DFT results

InGdBa$_3$S$_6$ [R$\bar{3}$c] / r2SCAN+rVV10 / rms displacement of Ba along c at 298 K: 0.099 angstrom / rms displacement of Ba perpendicular to c at 298 K: 0.097 angstrom / rms displacement of Gd along c at 298 K: 0.079 angstrom / rms displacement of Gd perpendicular to c at 298 K: 0.091 angstrom / rms displacement of In along c at 298 K: 0.079 angstrom / rms displacement of In perpendicular to c at 298 K: 0.091 angstrom